Task: estimate the HISS result for a (101)-oriented surface of Nb-Mn compound Nb5Mn (space group P4/mmm, tetragonal) (9.1 Å film).
Answer: work function 3.45 eV

Q: What does SG4 give for a neutral vacancy on the Ti sublattice (V_{Ti}) in ZrTi3N (zirconium titanium nitride) (space group Pm-3m, cubic) (40-atom cell, from the pure elements) (remark: doubtful: it includes the strain energy of another functional's geometry)?
A: The energy of formation is 3.79 eV.

Task: estimate the GFN1-xTB (tight binding) result for NbMo3S4Se4 (space group P-6m2, hexagonal) (remark: doubtful: it relaxed to a cell whose proportions differ from the given one's by over 8%).
Answer: bulk modulus B 50 GPa

Q: What does r2SCAN+rVV10 give for Pd replacing In (Pd_{In}) in thortveitite-type indium disilicate (1 in 6) (remark: doubtful: it includes the strain energy of another functional's geometry)?
A: The substitutional energy is 4.89 eV.